{"formula": "Ca3Fe4O24V6", "sg": "P-1", "xc": "r²SCAN+U", "formation energy [eV per atom]": -2.41}
{"formula": "BaMg2Sb2", "sg": "P-3m1", "xc": "r²SCAN", "density [g/cm³]": 4.38, "energy above competing phases [meV/atom]": -112, "cohesive energy [eV/atom]": 3.08, "lab value": "density 4.47 g/cm³ (Al2CaSi2 type, X-ray density)"}